First-principles data

PBE0-D4//rev-vdW-DF2 predicts that solid C7H16BN (SMILES [BH3-][N+]12CCC(CC1)CC2) (molecular solid, SG P213, 4 f.u./primitive cell) (remark: the same calculation in rev-vdW-DF2 missed its lab check on differences between like compounds; melting and decomposition are ignored) has a base-10 logarithm of the vapor pressure in Pa at 25 °C of 0.7, a base-10 logarithm of the vapor pressure in Pa at 75 °C of 2.6, a base-10 logarithm of the vapor pressure in Pa at 125 °C of 4.1, a base-10 logarithm of the vapor pressure in Pa at 175 °C of 5.2 and a sublimation temperature at 1 Torr vapor pressure of 334 K. r2SCAN+rVV10//rev-vdW-DF2 gives solid C9H20BN (SMILES [BH3-][N+]12CCCCC1CCCC2) (molecular solid crystallizing in Pnma with 4 formula units in the primitive cell) (remark: the same calculation in rev-vdW-DF2 missed its lab check on differences between like compounds; melting and decomposition are ignored) a base-10 logarithm of the vapor pressure in Pa at 25 °C of -1.4, a base-10 logarithm of the vapor pressure in Pa at 50 °C of -0.1, a base-10 logarithm of the vapor pressure in Pa at 100 °C of 1.9, a base-10 logarithm of the vapor pressure in Pa at 150 °C of 3.4 and a sublimation temperature at 1 Torr vapor pressure of 379 K. r2SCAN+rVV10//rev-vdW-DF2 gives Os(CO)4Cl2(cr) (crystalline molecular solid, C2/c symmetry, primitive-cell Z = 2) (remark: the same calculation in rev-vdW-DF2 missed its lab check on differences between like compounds; melting and decomposition are ignored) a base-10 logarithm of the vapor pressure in Pa at 0 °C of -3.0, a base-10 logarithm of the vapor pressure in Pa at 25 °C of -1.5, a base-10 logarithm of the vapor pressure in Pa at 50 °C of -0.1, a base-10 logarithm of the vapor pressure in Pa at 100 °C of 2.0 and a sublimation temperature at 1 Torr vapor pressure of 377 K. r2SCAN-D4//rev-vdW-DF2 predicts that solid Os(cod)(C7H7F) (C7H7F has SMILES Cc1ccc(F)cc1) (P21/c molecular crystal, 4 f.u. per primitive unit cell, hypothetical packing using the Ru analogue as template, disorder reduced to one ordered configuration) (remark: the same calculation in rev-vdW-DF2 missed its lab check on differences between like compounds; melting and decomposition are ignored; this method overstates metal-organics' vapor pressures, on average over tenfold) has a base-10 logarithm of the vapor pressure in Pa at 25 °C of -1.0, a base-10 logarithm of the vapor pressure in Pa at 75 °C of 1.5, a base-10 logarithm of the vapor pressure in Pa at 125 °C of 3.3, a base-10 logarithm of the vapor pressure in Pa at 175 °C of 4.8 and a sublimation temperature at 1 Torr vapor pressure of 364 K. r2SCAN+rVV10//rev-vdW-DF2 predicts that solid Ni(C12H28NP2Se)2 (C12H28NP2Se has SMILES CC(C)P(N=P([Se-])(C(C)C)C(C)C)C(C)C) (crystalline molecular solid, P21/c symmetry, primitive-cell Z = 2) (remark: the same calculation in rev-vdW-DF2 missed its lab check on differences between like compounds; melting and decomposition are ignored) has a base-10 logarithm of the vapor pressure in Pa at 275 °C of 0.9.